When the reaction Ru(chd)(CO)3 → C9H7O3Ru* + H* (by C-H scission, on the surface's metal atoms; Ru(chd)(CO)3 = tricarbonyl(1,3-cyclohexadiene)ruthenium) at a full inhibitor layer of aniline (bound by aniline → C6H6N* + ½ H2; 4.5 per nm²) on clean (100)-oriented TiN surface (1.78 nm² cell, gas at 10 Pa) is calculated with transition-state theory on r²SCAN+rVV10 (remark: not checked against measurements; from a constrained structure, not a true saddle; the final products' energy is unknown; with estimated vibrations), the log10 of the net rate per site in s⁻¹ at 150 °C, for this reaction in the absence of competing ones is -53.1, the log10 of the net rate per site in s⁻¹ at 250 °C, for this reaction in the absence of competing ones is -43.3 and the log10 of the net rate per site in s⁻¹ at 350 °C, for this reaction in the absence of competing ones is -36.6.

When the reaction C4H10N* + H2O → BuNH2 + OH* at a full inhibitor layer of butylamine (bound by BuNH2 → C4H10N* + ½ H2; 6.1 per nm²) on bare (110) face of tungsten (1.48 nm² cell, gas at 10 Pa) is calculated with transition-state theory on r²SCAN+rVV10 (remark: this method missed its lab check on layers' densities and losses; the loss may only thin the layer), the log10 of the net rate per site in s⁻¹ at 150 °C, for this reaction in the absence of competing ones is -4.8, the log10 of the net rate per site in s⁻¹ at 250 °C, for this reaction in the absence of competing ones is -3.6, the log10 of the net rate per site in s⁻¹ at 350 °C, for this reaction in the absence of competing ones is -2.8 and the log10 of the net rate per site in s⁻¹ at 450 °C, for this reaction in the absence of competing ones is -2.2.

When the reaction Ru(tmm)(CO)3 → Ru(tmm)(CO)2* + CO* (Ru(tmm)(CO)3 = tricarbonyl(trimethylenemethane)ruthenium) at a full inhibitor layer of isopropanol (bound by iPrOH → C3H7O* + ½ H2; 3.4 per nm²), less one molecule per cell, on bare (111) face of copper (1.48 nm² cell, gas at 10 Pa) is calculated with transition-state theory on optB88-vdW//r²SCAN+rVV10 (remark: not checked against measurements; from a constrained structure, not a true saddle; the inhibitors move aside, over an unknown barrier; the product can fall back, so it assumes a further step that takes 1 s; the top may be a constrained point on the way into the layer; with estimated vibrations), the log10 of the net rate per site in s⁻¹ at 150 °C, for this reaction in the absence of competing ones is -7.6, the log10 of the net rate per site in s⁻¹ at 250 °C, for this reaction in the absence of competing ones is -8.6 and the log10 of the net rate per site in s⁻¹ at 350 °C, for this reaction in the absence of competing ones is -9.4.

We ran transition-state theory on HSE06-D3(BJ)//r²SCAN+rVV10 on the reaction HfCl4 → HfCl3* + Cl* at a full inhibitor layer of aniline (bound by aniline → aniline*; 0.9 per nm²) on F-terminated amorphous Al2O3 (7.2 F nm⁻²) (1.11 nm² cell, gas at 10 Pa) (remark: not checked against measurements; in the adsorbed product the ligand only bridges to the surface; one patch of a glass that a learned potential made; the product can fall back, so it assumes a further step that takes 1 s; the slab has a lower form; with estimated vibrations) and found that its log10 of the net rate per site in s⁻¹ at 150 °C, for this reaction in the absence of competing ones is -0.7, its log10 of the net rate per site in s⁻¹ at 250 °C, for this reaction in the absence of competing ones is -1.2 and its log10 of the net rate per site in s⁻¹ at 350 °C, for this reaction in the absence of competing ones is -3.1.

When the reaction HfCl4 → HfCl3* + Cl* at a full inhibitor layer of butyltrihydroxysilane (bound by Si(nBu)(OH)3 + OH* → SiC4H11O3* + H2O; 4.2 per nm²) on amorphous HfO2 with 6.7 OH per nm² (1.19 nm² cell, gas at 10 Pa) is calculated with transition-state theory on optB88-vdW//r²SCAN+rVV10 (remark: not checked against measurements; a lower path may exist; from a constrained structure, not a true saddle; one patch of a glass that a learned potential made; the product can fall back, so it assumes a further step that takes 1 s; the reference layer relaxed to a lower form; the top is only an upper limit; the top may be a constrained point on the way into the layer; with estimated vibrations), the log10 of the net rate per site in s⁻¹ at 150 °C, for this reaction in the absence of competing ones is -15.2, the log10 of the net rate per site in s⁻¹ at 250 °C, for this reaction in the absence of competing ones is -14.9 and the log10 of the net rate per site in s⁻¹ at 350 °C, for this reaction in the absence of competing ones is -14.7.

We ran transition-state theory on optB88-vdW//r²SCAN+rVV10 on the reaction C2H5O* → C2H4O + H* at a full inhibitor layer of ethanol (bound by EtOH + OH* → C2H5O* + H2O; 5.7 per nm²) on wurtzite CoO(0001) with 5.7 bridging OH per nm² (a model of cobalt's native oxide) (1.40 nm² cell) (remark: r2SCAN+rVV10 missed its lab check on layers' densities and losses; an unconfirmed saddle; the loss may only thin the layer; the saddle may be that of another motion; this method nearly closes the oxide's gap; with estimated vibrations) and found that its log10 of the net rate per site in s⁻¹ at 150 °C, for this reaction in the absence of competing ones is -1.0, its log10 of the net rate per site in s⁻¹ at 250 °C, for this reaction in the absence of competing ones is 2.5, its log10 of the net rate per site in s⁻¹ at 350 °C, for this reaction in the absence of competing ones is 4.6 and its log10 of the net rate per site in s⁻¹ at 450 °C, for this reaction in the absence of competing ones is 5.9.

We ran transition-state theory on optB88-vdW//r²SCAN+rVV10 on the reaction Si(OH)(OtBu)3 → C12H27O4Si* + H* (by O-H scission, and then H2O leaves to the gas; Si(OH)(OtBu)3 = tris(tert-butoxy)(hydroxy)silane) at a full inhibitor layer of (dimethylamino)trimethylsilane (bound by SiMe3(NMe2) + H* → SiC3H9* + C2H7N; 2.8 per nm²) on amorphous SiO2 film surface with an areal OH density of 4.1/nm² (1.45 nm² cell, gas at 10 Pa) (remark: not checked against measurements; a higher saddle may lie on the way; an unconfirmed saddle; one patch of a glass that a learned potential made; the slab has a lower form; with estimated vibrations) and found that its log10 of the net rate per site in s⁻¹ at 150 °C, for this reaction in the absence of competing ones is -26.3, its log10 of the net rate per site in s⁻¹ at 250 °C, for this reaction in the absence of competing ones is -22.1 and its log10 of the net rate per site in s⁻¹ at 350 °C, for this reaction in the absence of competing ones is -19.2.

When the reaction Hf(NMe2)4 → C8H23HfN4* + H* (by C-H scission; Hf(NMe2)4 = tetrakis(dimethylamido)hafnium) at a full inhibitor layer of butanethiol (bound by BuSH → C4H9S* + H*; 4.4 per nm²) on bare NiSi(010), in the setting Pnma, whose b is the shortest axis (1.13 nm² cell, gas at 10 Pa) is calculated with transition-state theory on r²SCAN+rVV10 (remark: not checked against measurements; a product has no bond to the surface, and might desorb; assumes that the H is carried off; crowded by its periodic images; the slab has a lower form; with estimated vibrations), the log10 of the net rate per site in s⁻¹ at 150 °C, for this reaction in the absence of competing ones is -30.8, the log10 of the net rate per site in s⁻¹ at 250 °C, for this reaction in the absence of competing ones is -26.5 and the log10 of the net rate per site in s⁻¹ at 350 °C, for this reaction in the absence of competing ones is -23.6.

When the reaction [C6H17N2Si]* + Mo(CO)6 → [C6H17N2Si]Mo(CO)5* + CO at a full inhibitor layer of bis(dimethylamino)dimethylsilane (bound by SiMe2(NMe2)2 → SiC6H17N2* + ½ H2; 2.0 per nm²) on bare (110) face of molybdenum (1.54 nm² cell, gas at 10 Pa) is calculated with transition-state theory on optB88-vdW//r²SCAN+rVV10 (remark: not checked against measurements; an unconfirmed saddle; other bonds change too; with estimated vibrations), the log10 of the net rate per site in s⁻¹ at 150 °C, for this reaction in the absence of competing ones is -19.5, the log10 of the net rate per site in s⁻¹ at 250 °C, for this reaction in the absence of competing ones is -16.5 and the log10 of the net rate per site in s⁻¹ at 350 °C, for this reaction in the absence of competing ones is -14.4.

We ran transition-state theory on optB88-vdW//r²SCAN+rVV10 on the reaction Ru(EtCp)2 → C14H17Ru* + H* (by C-H scission; Ru(EtCp)2 = bis(ethylcyclopentadienyl)ruthenium) at a full inhibitor layer of aniline (bound by aniline + OH* → C6H6N* + H2O; 2.7 per nm²) on amorphous MoO3 with 4.1 OH per nm² (a model of molybdenum's native oxide) (1.46 nm² cell, gas at 10 Pa) (remark: not checked against measurements; from a constrained structure, not a true saddle; one patch of a glass that a learned potential made; the product can fall back, so it assumes a further step that takes 1 s; with estimated vibrations) and found that its log10 of the net rate per site in s⁻¹ at 150 °C, for this reaction in the absence of competing ones is -6.2, its log10 of the net rate per site in s⁻¹ at 250 °C, for this reaction in the absence of competing ones is -7.3 and its log10 of the net rate per site in s⁻¹ at 350 °C, for this reaction in the absence of competing ones is -8.3.

We ran transition-state theory on optB88-vdW//r²SCAN+rVV10 on the reaction C6H11O* + H2 → C6H12O + H* at a full inhibitor layer of 3-hexyne (bound by hexyne + H* → C6H11*; 2.7 per nm²) on amorphous WO3 with 4.1 OH/nm² (model of the native oxide on W) (1.46 nm² cell, gas at 10 Pa) (remark: r2SCAN+rVV10 missed its lab check on layers' densities and losses; one patch of a glass that a learned potential made; the loss may only thin the layer) and found that its log10 of the net rate per site in s⁻¹ at 150 °C, for this reaction in the absence of competing ones is -25.2, its log10 of the net rate per site in s⁻¹ at 250 °C, for this reaction in the absence of competing ones is -19.8, its log10 of the net rate per site in s⁻¹ at 350 °C, for this reaction in the absence of competing ones is -16.2 and its log10 of the net rate per site in s⁻¹ at 450 °C, for this reaction in the absence of competing ones is -13.6.

When the reaction CoCp2 → Co(C5H5)* + C5H5* (CoCp2 = bis(cyclopentadienyl)cobalt) at a full inhibitor layer of butanethiol (bound by BuSH → C4H9S* + ½ H2; 6.1 per nm²) on bare Co(0001) (1.47 nm² cell, gas at 10 Pa) is calculated with transition-state theory on rev-vdW-DF2//r²SCAN+rVV10 (remark: not checked against measurements; a surface atom is drawn up, over an unknown barrier; from a constrained structure, not a true saddle; its electronic state is in doubt; the final products' energy is unknown; with estimated vibrations), the log10 of the net rate per site in s⁻¹ at 150 °C, for this reaction in the absence of competing ones is -56.8, the log10 of the net rate per site in s⁻¹ at 250 °C, for this reaction in the absence of competing ones is -46.2 and the log10 of the net rate per site in s⁻¹ at 350 °C, for this reaction in the absence of competing ones is -39.0.

When the reaction MoO2Cl2 → MoOCl2* + O* at a full inhibitor layer of butanal (bound by butanal → C4H7O* + ½ H2; 3.8 per nm²) on bare Ru(0001) (1.57 nm² cell, gas at 10 Pa) is calculated with transition-state theory on rev-vdW-DF2//r²SCAN+rVV10 (remark: not checked against measurements; a higher saddle may lie on the way; an unconfirmed saddle; the inhibitors move aside, over an unknown barrier; the product can fall back, so it assumes a further step that takes 1 s; with estimated vibrations), the log10 of the net rate per site in s⁻¹ at 250 °C, for this reaction in the absence of competing ones is -3.1, the log10 of the net rate per site in s⁻¹ at 400 °C, for this reaction in the absence of competing ones is -5.5 and the log10 of the net rate per site in s⁻¹ at 550 °C, for this reaction in the absence of competing ones is -6.9.

When the reaction N-H* + MoO2Cl2 → N-MoO2Cl* + HCl at a full inhibitor layer of butanethiol (bound by BuSH + NH2* → C4H9S* + NH3; 3.4 per nm²), less one molecule per cell, on silicon (100)-(2×1) surface in which every dimer carries one NH2 group and one hydrogen atom (NH2 always on the same side of the row) (1.18 nm² cell, gas at 10 Pa) is calculated with transition-state theory on optB88-vdW//r²SCAN+rVV10 (remark: not checked against measurements; an unconfirmed saddle; with estimated vibrations), the log10 of the net rate per site in s⁻¹ at 250 °C, for this reaction in the absence of competing ones is -0.7, the log10 of the net rate per site in s⁻¹ at 400 °C, for this reaction in the absence of competing ones is -0.6 and the log10 of the net rate per site in s⁻¹ at 550 °C, for this reaction in the absence of competing ones is -0.7.

We ran transition-state theory on r²SCAN+rVV10 on the reaction N-H* + Hf(NMe2)4 → N-Hf(NMe2)3* + HNMe2 (Hf(NMe2)4 = tetrakis(dimethylamido)hafnium) at a full inhibitor layer of 1,2-ethanedithiol (bound by ethanedithiol + NH2* → C2H5S2* + NH3; 3.4 per nm²) on non-crystalline Si3N4 with 4.3 surface NH2 and 4.3 surface NH per square nanometer (1.16 nm² cell, gas at 10 Pa) (remark: not checked against measurements; an unconfirmed saddle; its edge-sharing tetrahedra may be unusually reactive; one patch of a glass that a learned potential made; the reference layer relaxed to a lower form; the separated products may be too high; the slab has a lower form; with estimated vibrations) and found that its log10 of the net rate per site in s⁻¹ at 150 °C, for this reaction in the absence of competing ones is -22.2, its log10 of the net rate per site in s⁻¹ at 250 °C, for this reaction in the absence of competing ones is -19.3 and its log10 of the net rate per site in s⁻¹ at 350 °C, for this reaction in the absence of competing ones is -17.2.